DFT results

| Compound | Space group | Theory | Softest optical mode frequency at q = 0 (negative if unstable) [cm-1] |
|---|---|---|---|
| trigonal ZrSiGe2 | #156 | PET-OMat-S (machine-learned potential) | -30.50 |